Computed values

crystal  symmetry  method  result
FeNp2N3  Immm  r2SCAN  sizes of spin moments (with spin-orbit coupling, Fe) 2.16 μB; sizes of spin moments (with spin-orbit coupling, Np) 2.68 μB; sizes of spin moments (with spin-orbit coupling, N) 0.14 μB; net spin moment (with spin-orbit coupling) 4.00 μB per formula unit
Ba3Ga2GeSi  Imm2  r2SCAN  permittivity at 633 nm (ε1) 7.9; permittivity at 633 nm (ε2) 15
C7H18Br2N4OPdS  P-1  HSE06  calculated least direct gap 4.18 eV; calculated band gap with spin-orbit coupling 4.16 eV
C32H34N2O2S2  P-1  r²SCAN+rVV10  formation energy -0.11 eV per atom